gaseous GeCl3(OEt)⁺, doublet, cation of: trichloro(ethoxy)germane by ωB97X-D3(BJ) (remark: the ion is at best metastable) -> E_ZPE 1.996 eV
gaseous Htfac, name: trifluoroacetylacetone (enol) by ωB97M-V//ωB97X-D3(BJ) -> VIE 9.94 eV, EA_adiab 0.78 eV